First-principles data

With LDA, we obtain for Cd₂HgZnS₄ (P-4m2, no. 115) an elastic Debye temperature of 226.5 K.